DFT-r2SCAN gives cleavage fracture on a (111) plane decorated with Ca_Cu substitutional defects in Cu in Fm-3m, cubic (4.52 Ca atoms/nm² (1 per 4 primitive surface cells), charge-neutral supercell, cleaved between atomic layers 2.06 Å apart, Ca on the relaxed cleavage surface) a WF (of the face with Ca) of 2.09 eV.